Calculated properties

Formula  Symmetry  System  Method  Remark  Result
phosphosilicate glass with one P to eight Si (modelled as Si32P4O74)  -  reaction Si-O + H2S → Si-SH + H-O of one molecule with one Si-O bond, at one 1.61 Å bond picked as typical, with the attacked Si bonded to 4 O, and the leaving O to 2 Si at an angle of 158° to the bond  r²SCAN+rVV10  this method missed its lab check on reaction energies; the glass is a bond-switching model  reaction energy (from the free gas and the empty glass, negative if favourable) 0.93 eV
wurtzite AlN  P63mc, no. 186  germanium substituting for aluminum complexed with titanium substituting for aluminum, in its lowest form at each charge  HSE06  the pair may not be bound; not checked against measurements  relaxation volume (charge +2, Fermi level at the valence band top) 3.8 Å³; relaxation volume (charge +2, Fermi level at the conduction band bottom) 17.8 Å³; slope of the formation energy with tensile biaxial strain in the (001) plane (charge +2, Fermi level at the valence band top) 99 meV/%; slope of the formation energy with tensile strain under uniaxial stress along [100] (charge +2, Fermi level at the valence band top, minimum over orientations) 29 meV/%; slope of the formation energy with tensile strain under uniaxial stress along [100] (charge +2, Fermi level at the valence band top, maximum over orientations) 40 meV/%
amorphous In-Ga-O with In:Ga = 1:1  -  In atom (bonded to 5 O; 3.45 Å from the defect) at an O vacancy with one H 2.1 Å away (charge -1; as H on metal; the missing O was bonded to 1 In and 2 Ga; the metals nearest to the vacant site are Ga at 1.4 Å, In at 1.7 Å, Ga at 2.5 Å, Ga at 3.4 Å and Ga at 3.4 Å)  r²SCAN  not checked against measurements; a learned potential made the glass; the structure isn't a minimum in HSE06; metals trap two of the electrons, and in HSE06 such forms are almost never as stable as charge +1; without the cell's charged background, about 0.2 eV higher per unit of positive charge; with the core hole its sign may differ  initial-state In 1s binding-energy shift (relative to its element's mean in the defect-free film) -0.18 eV; initial-state In 1s binding-energy shift (relative to the same atom without the defect) -0.11 eV
amorphous Ga-Zn-O with Ga:Zn = 1:1  -  Zn atom (bonded to 4 O; 3.06 Å from the defect) at interstitial H (charge +1; as a hydroxyl; nearest metals Ga at 2.4 Å, Zn at 2.4 Å, Ga at 3.0 Å, Zn at 3.1 Å and Zn at 3.5 Å)  r²SCAN  not checked against measurements; a learned potential made the glass; without the cell's charged background, about 0.2 eV higher per unit of positive charge; with the core hole its sign may differ  initial-state Zn 1s binding-energy shift (relative to its element's mean in the defect-free film) 0.04 eV; initial-state Zn 1s binding-energy shift (relative to the same atom without the defect) 0.00 eV
a shorted capacitor of polar (Pca21) Hf0.5Zr0.5O2 (001) between Mo(110) electrodes  -  8 cation planes thick, ordered alloy, bcc Mo strained to fit the film, abrupt single-domain model, polarization counted from cubic fluorite, with Mg in place of all the outermost cations and 1 O removed for each outermost cation at its top interface, polarized toward the top interface, planes counted from the interface that the polarization points away from  r²SCAN+rVV10  not checked against measurements; the film became distorted at an interface  out-of-plane polar cation-anion offset in cation plane 2 0.30 Å; out-of-plane polar cation-anion offset in cation plane 3 0.31 Å; out-of-plane polar cation-anion offset in cation plane 4 0.31 Å; out-of-plane polar cation-anion offset in cation plane 5 0.32 Å; out-of-plane polar cation-anion offset in cation plane 6 0.31 Å; out-of-plane polar cation-anion offset in cation plane 7 0.30 Å
reaction MoO2(acac)2* → MoO2(CH3C(O)CC(CH3)O)(acac)* + H* on Mo(110) precovered with 24.0 B per nm²  -  1.75 nm² cell, acac: acetylacetonate  RPBE//rev-vdW-DF2  a ligand has nearly left the adsorbed molecule; the barrier may be too high, as the path starts above the reactants' lowest state; the search may have missed a lower arrangement of the layer  activation barrier from the adsorbed reactant 2.03 eV
Nb3Al  Pm-3n, no. 223  free-standing (100) nanofilm (thickness 1.76 nm), 13 atomic layers, both faces Al/Nb-terminated, 300 K, current along the less conductive in-plane <100> axis  PBEsol + non-self-consistent spin-orbit coupling on rescaled r²SCAN geometries  not checked against measurements; functionals differ widely on its moments  ballistic conductance per width 9.19 G₀/nm; ballistic conductance per cross-sectional area 0.409 ×10¹⁵ S/m²; ratio to the bulk's ballistic conductance per area 0.452; ratio to the bulk's conductivity (at the same constant relaxation time) 0.277
Ir  Fm-3m, no. 225  (111) cleavage through a layer of substitutional Y on Ir sites, 3.91 Y per nm² or 1 per 4 primitive cells of the plane, neutral cell, cut between atomic planes 2.22 Å apart  r²SCAN+rVV10 on r²SCAN geometries  not checked against measurements  relaxed work of separation (both faces together) 4.69 J/m²
Si(001) 2x1 (rest of the surface covered with Cl)  -  reaction I* + H* → HI(g) (recombinative desorption) at the two atoms of one dimer (Si-I and Si-H), 2.36 nm² cell  HSE06-D3(BJ)//r²SCAN+rVV10 with a ωB97M-V cluster correction  r2SCAN+rVV10 missed its lab check on barriers; the saddle may be that of another motion  activation barrier 2.46 eV; reverse barrier (from the adsorbed products) 0.09 eV; overall barrier (largest rise from any state to a later one, desorption included) 3.19 eV
OH-terminated α-cristobalite SiO2(101) bearing 4.9 single Si–OH groups per square nanometer  -  Mn atom (in HMnS; bonded to S, and to 2 O of the surface) of the adsorbed product of the step O-Mn(EtCp)* + H2S → O-Mn(SH)* + EtCpH (earlier: Mn(EtCp)2 binds at O-H and loses EtCp as EtCpH), coverage 0.61 per nm²  r²SCAN on r²SCAN+rVV10 geometries  the product may have lower forms  Bader charge of Mn (ground state) 1.40 e; local spin moment of Mn (ground state) 4.29 μB
gaseous SO2Br  -  name: bromodioxosulfur  G0W0@ωB97X-D3(BJ)//ωB97X-D3(BJ)  not checked against measurements  binding energy of occupied level 1 (counted from the highest, with levels of like energy grouped) 10.8 eV; binding energy of occupied level 2 (counted from the highest, with levels of like energy grouped) 11.7 eV; binding energy of occupied level 3 (counted from the highest, with levels of like energy grouped) 12.0 eV; binding energy of occupied level 4 (counted from the highest, with levels of like energy grouped) 13.1 eV; binding energy of occupied level 5 (counted from the highest, with levels of like energy grouped) 13.1 eV; binding energy of occupied level 6 (counted from the highest, with levels of like energy grouped) 13.6 eV
TaC  Fm-3m  Br trapped at a vacancy of C, Br next to 6 Ta and 12 C  RPBE on rescaled r²SCAN geometries  not checked against measurements; the small cell strains the interstitial, raising its energy  binding energy of interstitial Br to the vacancy (positive if they attract, without zero-point energy) 5.24 eV; binding energy of interstitial Br to the vacancy (positive if they attract, with zero-point energy from r2SCAN) 5.25 eV
amorphous In-Zn oxide (In:Zn = 1:3)  -  O atom (bonded to 1 In and 3 Zn; 3.98 Å from the defect) at interstitial H (charge -1; as a hydroxyl; nearest metals Zn at 2.5 Å, Zn at 2.6 Å, Zn at 2.7 Å, Zn at 2.7 Å and In at 2.9 Å)  HSE06 on r²SCAN geometries  such values missed their lab check; a learned potential made the glass; it may ionize in a larger cell; metals trap two of the electrons, and in HSE06 such forms are almost never as stable as charge +1; includes a lasting rearrangement of the glass  quadrupole coupling C_Q of ¹⁷O -2.14 MHz
near-interface indium dangling bond (backed by two phosphorus atoms and one oxygen atom) in a stack of Al2O3 on indium-terminated InP(001)  -  0.5 Å into the InP from interface 1, the upper cation-terminated (001) face of InP against Al2O3, total charge +1, reaction: In-H → bare In + H in a nearby bond  r²SCAN  one path at one site in one model; the bonds that change differ from those named; not checked against measurements  reverse barrier 0.71 eV
an O vacancy with added N near the interface of SiO2 on Si0.75Ge0.25(001) strained to Si  -  0.3 Å into the Si0.75Ge0.25 from interface 1  r²SCAN  one site in one model; one charge is only metastable; the defect moves or rebonds away from this site; the same calculation in HSE06 missed its lab check  transition level above valence band of Si0.75Ge0.25 (+1/0) -0.06 eV; transition level above valence band of Si0.75Ge0.25 (+1/-1) -0.09 eV
beta-PbF2 (111)  -  top Pb atom (originally bonded to 7 F) carrying 2 NH3, 1.35 nm² cell  r²SCAN+rVV10  a state may be metastable  Bader charge of the Pb atom 1.54 e; total Bader charge of the ligands 0.12 e; outward displacement of the Pb atom 0.44 Å; length of the Pb atom's shortest bond to the surface 2.40 Å; number of the Pb atom's remaining bonds to the surface 3
the aqueous oxidation of the Si-As bond of SiF3-AsH2 (a cluster model of arsenic-doped silicon) by HO2⁻  -  3 further explicit waters, etchant at 1 mol/L, multistep oxidation  ωB97M-V/C-PCM//B3LYP-D4  this method missed its lab check  Gibbs energy barrier at 25 °C (largest rise from the reactants or any minimum reached first) 45.7 kJ/mol; log10 of the Eyring rate per bond in s⁻¹ (25 °C, 1 mol/L of etchant) 4.8
ZnInGaO4  R3m, no. 160  tantalum substituting for zinc, ordered model, charge +3, no free-carrier scattering, 1e20 defects/cm³  PBEsol (partly with r²SCAN force constants) + T-matrix and Boltzmann transport  the same calculation in r2SCAN missed its lab check on dopants that give free carriers; the real, disordered material conducts heat much less well  mean phonon-defect scattering rate from the mass change alone (1.5 THz) 4.1 ns⁻¹
paratellurite (TeO2)  -  chromium interstitial  r²SCAN  this charge state isn't settled  distance from the Cr atom to its nearest neighbour, O (charge +4) 1.71 Å; distance from the Cr atom to its nearest neighbour, O (charge +3) 1.89 Å; distance from the Cr atom to its nearest neighbour, O (charge +2) 1.94 Å; distance from the Cr atom to its nearest neighbour, O (charge -1) 1.88 Å; distance from the Cr atom to its nearest neighbour, O (charge -2) 1.91 Å
clean (100) facet of TiN  -  ordered monolayer of the alkyne C12H5F17 (R-C≡CH → RCC* + ½ H2, R = 1H,1H,2H,2H-perfluorodecyl), 3.2 molecules per nm², 2 per cell  BEEF-vdW on rev-vdW-DF2 geometries  this kind of calculation missed its lab check; such changes were mostly too negative  change in work function on coating 2.40 eV
HfO2(-111) (monoclinic, clean surface)  -  N atom (bonded to 2 C and Si, and to Hf of the surface) of intact adsorbed SiH3(NiPr2), coverage 0.76 per nm²  PBEsol ΔSCF on r²SCAN+rVV10 geometries  its lab check passed, but had no case like this; at best metastable, as a reacted form is lower  core-level N 1s binding energy (from the vacuum level of the adsorbate-free surface, calibrated to one measured line) 403.47 eV
zinc-blende InP  F-43m  In on P's site, charge -1, spin 1/2, about Cs symmetry, nucleus: P with 4 In at 2.54 to 2.57 Å, 4.32 Å from the atom with the most spin  r²SCAN on HSE06 geometries  the isotropic part lacks core polarization  isotropic ³¹P hyperfine coupling a 49.1 MHz; axial ³¹P hyperfine coupling b (A∥ = a + 2b) 13.0 MHz
Sn at the Σ5 (210)[001] symmetric tilt grain boundary in bcc W  -  substituting for W, 1.11 solute atoms per nm²  PBEsol + Landauer transport  the same calculation in r2SCAN missed its lab check on pure metals' clean boundaries; may not be converged  specific resistance added to the clean boundary's 0.040 fΩ m²; specific resistance 1.37 fΩ m²; mean electron reflection probability 56.2 %; Landauer conductance per area 0.4093 ×10¹⁵ S/m²
reaction ZrBr* + H* → Zr* + HBr* on Si-terminated ZrSi2(021) (axes c < a < b)  -  -  harmonic transition-state theory on r²SCAN+rVV10//rev-vdW-DF2  the same calculation in rev-vdW-DF2 missed its lab check on barriers; the path's real top is probably higher; probably too high; only an estimate, as no saddle converged  log10 of the forward rate constant in s⁻¹ (200 °C, per site at unit coverages) -16.8; log10 of the forward rate constant in s⁻¹ (300 °C, per site at unit coverages) -11.4; log10 of the forward rate constant in s⁻¹ (400 °C, per site at unit coverages) -7.6
zinc blende GaP  F-43m, no. 216  silicon substituting for gallium complexed with a missing gallium atom, charge 0, spin 1, about Cs symmetry  HSE06  -  net spin on all the Ga atoms 0.17 electrons; net spin on all the P atoms 1.83 electrons; net spin on all the Si atoms 0.00 electrons
bare β-Si3N4(0001)  -  F atom (bonded to C; one of 3 alike) of intact adsorbed CF4, coverage 0.67 per nm²  r²SCAN on r²SCAN+rVV10 geometries  the surface is metastable, as it has a lower form; at best metastable, as a reacted form is lower  Bader charge of F (ground state) -0.64 e
trimethylindium (TMIn) adsorbed on a bare Ni(100) slab  -  coverage 1.04 per nm², intact  r²SCAN+rVV10  at best metastable, as a reacted form is lower in r2SCAN+rVV10  shortest bond from adsorbate C to surface Ni 2.39 Å; largest change in C-H bond length on adsorption 0.023 Å; largest change in In-C bond length on adsorption -0.015 Å
unpassivated surface of amorphous Al2O3  -  etch step CH2F2(g) → CH2F (on 1 Al and 1 O) + F (on 1 Al) (CH2F2 breaking its C-F bond), 1.11 nm² cell  transition-state theory on r²SCAN+rVV10  not checked against measurements; one patch of a glass that a learned potential made  log10 of the rate of crossing the barrier in s⁻¹ (from the gas at 1 Torr, per free site, 250 °C) -1.2; log10 of the rate of crossing the barrier in s⁻¹ (from the gas at 1 Torr, per free site, 600 °C) 0.2; log10 of the rate constant of crossing the barrier in s⁻¹ (from the adsorbed state, 25 °C) -4.8; log10 of the rate constant of crossing the barrier in s⁻¹ (from the adsorbed state, 250 °C) 2.7; log10 of the rate constant of crossing the barrier in s⁻¹ (from the adsorbed state, 600 °C) 6.7
HF-modified GaN(0001) (5.7 HF adsorbed per nm², top Ga initially 75% OH-capped and 25% H2O-capped)  -  removal of one surface atom as NH3(g), 1.05 nm² cell  r²SCAN+rVV10  not checked against measurements; a rebuilt layer, which a real surface needn't reach; an upper bound; the polar slab has an unscreened field; the starting surface has a lower form  removal energy (at the easiest site found, with any ligands taken from the surface) 1.39 eV
bilayer of MoSiGeN4 (N-Si-N-Mo-N-Ge-N from the bottom) on MoSiGeN4 (N-Ge-N-Mo-N-Si-N from the bottom) in AbBcBbA AbBcBbA stacking  -  sites lettered from the bottom, anions in capitals  LDA  not checked against measurements  energy relative to AbBcBbA BcCaCcB stacking 47.29 meV per unit cell; interlayer spacing between the facing atomic planes 3.656 Å
gaseous MoCl5(NCO)  -  name: pentachloro(isocyanato)molybdenum  G0W0@ωB97X-D3(BJ)//ωB97X-D3(BJ)  not checked against measurements  binding energy of occupied level 7 (counted from the highest, with levels of like energy grouped) 13.2 eV; binding energy of occupied level 8 (counted from the highest, with levels of like energy grouped) 13.7 eV; binding energy of occupied level 9 (counted from the highest, with levels of like energy grouped) 14.2 eV; binding energy of occupied level 10 (counted from the highest, with levels of like energy grouped) 14.2 eV; binding energy of occupied level 11 (counted from the highest, with levels of like energy grouped) 14.8 eV; binding energy of occupied level 12 (counted from the highest, with levels of like energy grouped) 15.0 eV
prereaction complex for Al(CH3)3(g) + HOSiH2OSiH2OH(g) → Al(OSiH2OSiH2OH)(CH3)2(g) + CH4(g)  -  singlet; path: direct proton transfer from the second OH; second reactant: a molecular model of a pair of neighbouring silanols; surface modeled: silica  ωB97X-D3(BJ)  -  H-C Mayer bond order (bond that the reaction forms) 0.07; H-O distance (bond that the reaction forms) 2.58 Å; H-O Mayer bond order (bond that the reaction forms) 0.02